Crystal & Symmetry & Functional & ΔE_f [eV/atom] \\
\hline
NbYO4 & P-4m2 & PBE & -3.0 \\